Task: estimate the GGA-PBEsol result for B2Al5P7 in R3m, no. 160 (2 GPa).
Answer: calculated band gap 0.8 eV

Task: estimate the WC result for MnP-type PdSn (+1.5% uniaxial deformation along [100]).
Answer: calculated band gap 0.0 eV
In experiments on unstrained PdSn (B31, Pnma), the band gap is 0 eV (a metal, no gap).

Q: What does PBE0 give for BaAgBi in P63/mmc (+3% biaxial strain in the (11-20) plane, other dimensions held) (remark: doubtful: the k-points may have missed a band edge, or a crossing of bands)?
A: The calculated band gap is 0.8 eV.

Task: estimate the SCAN+rVV10 result for Ca3Sc2O7 in I4/mmm.
Answer: calculated band gap 0.0 eV